| formula | space group | system | theory | exfoliation energy in HSE06+TS [meV/Å²] |
|---|---|---|---|---|
| rhombohedral GeAs2Te4 | No. 166 | scheme: MBD-FI, parts: layers | HSE06+TS (on r2SCAN+rVV10's structures) | 17.3 |
| trigonal InGeTe3 | No. 162 | scheme: MBD-FI, parts: layers | HSE06+TS (on r2SCAN+rVV10's structures) | 17.8 |
| AlAsO3 | R-3 | scheme: MBD-FI, parts: layers | HSE06+TS | 20.5 |
| rhombohedral Sb2Se2S | No. 166 | scheme: MBD-FI, parts: layers | HSE06+TS (on r2SCAN+D4's structures) | 15.6 |
| orthorhombic ZnMoTeO6 | No. 18 | scheme: MBD-FI, parts: layers | HSE06+TS (on r2SCAN+rVV10's structures) | 31.3 |
| rhombohedral Bi2MgTe4 | No. 166 | scheme: MBD-FI, parts: layers | HSE06+TS (on r2SCAN+rVV10's structures) | 17.0 |
| tetragonal ZrOTe | No. 129 | scheme: MBD-FI, parts: layers | HSE06+TS (on r2SCAN+D4's structures) | 36.7 |
| tetragonal Ta3Te2 | No. 139 | scheme: MBD-FI, parts: layers | HSE06+TS (on r2SCAN+D4's structures) | 51.63 |